{"compound": "InRhGd4", "space_group": "F-43m", "method": "DFT (r2SCAN)", "net magnetic moment μ [Bohr magnetons per atom]": 0.58}